We ran PBEsol on HSE06 geometries on Ni on the Hf site in monoclinic HfO2 (charge +2, spin 1, about C1 symmetry, nucleus: Hf with 7 O at 2.01 to 2.28 Å, 4.04 Å from the atom with the most spin) (remark: hardly checked against measurements for such a metal; a lower, rearranged state exists; the isotropic part lacks core polarization) and found that its isotropic component of the ¹⁷⁷Hf hyperfine tensor is -7.42 MHz and its axial hyperfine constant b of hafnium-177 with A∥ = a + 2b is 0.05 MHz.